DFT results

SrMg2As2 (P-3m1), temperature: 300, grain: 50, mass of: Mg, mass: 65.4 | Boltzmann equation in r2SCAN, with Mg's mass set to 65.4 | relative coherence contribution to the lattice thermal conductivity at 300 K (BTE, r2SCAN, one element's mass changed): 1 % | Γ_4ph/Γ_total of heat-carrying phonons at 300 K (r2SCAN, BTE, mass of one element changed): 6 % | phonon mean free path at 50% cumulative lattice thermal conductivity at 300 K (BTE, r2SCAN, one element's mass changed): 27.8 nm | average lattice thermal conductivity at 300 K for a grain size of 50 nm (BTE, r2SCAN, atomic mass of one element modified): 3.20 W/m·K
LuAl(BO3)2 (R-3), temperature: 300, grain: 20, mass of: Lu, mass: 45.0 | Boltzmann equation in r2SCAN, with Lu's mass set to 45 | relative coherence contribution to the lattice thermal conductivity at 300 K (BTE, r2SCAN, one element's mass changed): 2 % | Γ_4ph/Γ_total of heat-carrying phonons at 300 K (r2SCAN, BTE, mass of one element changed): 3 % | phonon mean free path at 50% cumulative lattice thermal conductivity at 300 K (BTE, r2SCAN, one element's mass changed): 50.6 nm | κ_ph,a (300 K, r2SCAN BTE, modified mass for one atomic species): 18.85 W/m·K | κ_L along b at 300 K (r2SCAN, phonon BTE, modified mass for one element): 18.85 W/m·K | lattice thermal conductivity along the c axis at 300 K (BTE, r2SCAN, one element's mass modified): 15.84 W/m·K
LuSCl (Pbcn), temperature: 300, mass of: Cl, mass: 79.9 | Boltzmann equation in r2SCAN+D4, with Cl's mass set to 79.9 | relative coherence contribution to the lattice thermal conductivity at 300 K (BTE, r2SCAN, one element's mass changed): 9 % | Γ_4ph/Γ_total of heat-carrying phonons at 300 K (r2SCAN, BTE, mass of one element changed): 14 % | phonon mean free path at 50% cumulative lattice thermal conductivity at 300 K (BTE, r2SCAN, one element's mass changed): 47.7 nm
CdZn(CO3)2 (P-1), temperature: 300, mass of: Zn, mass: 24.3 | Boltzmann equation in r2SCAN, with Zn's mass set to 24.3 | relative coherence contribution to the lattice thermal conductivity at 300 K (BTE, r2SCAN, one element's mass changed): 24 % | Γ_4ph/Γ_total of heat-carrying phonons at 300 K (r2SCAN, BTE, mass of one element changed): 10 % | phonon mean free path at 50% cumulative lattice thermal conductivity at 300 K (BTE, r2SCAN, one element's mass changed): 14.9 nm
BaAl2Ge2O8 (R-3), temperature: 300, mass of: Ba, mass: 48.0 | Boltzmann equation in r2SCAN, with Ba's mass set to 48 | relative coherence contribution to the lattice thermal conductivity at 300 K (BTE, r2SCAN, one element's mass changed): 7 % | Γ_4ph/Γ_total of heat-carrying phonons at 300 K (r2SCAN, BTE, mass of one element changed): 10 % | phonon mean free path at 50% cumulative lattice thermal conductivity at 300 K (BTE, r2SCAN, one element's mass changed): 9.9 nm
Dy4O3Cl6 (P-31m), temperature: 300, mass of: Cl, mass: 4.0 | Boltzmann equation in r2SCAN+rVV10, with Cl's mass set to 4 | relative coherence contribution to the lattice thermal conductivity at 300 K (BTE, r2SCAN, one element's mass changed): 6 % | Γ_4ph/Γ_total of heat-carrying phonons at 300 K (r2SCAN, BTE, mass of one element changed): 7 % | phonon mean free path at 50% cumulative lattice thermal conductivity at 300 K (BTE, r2SCAN, one element's mass changed): 55.0 nm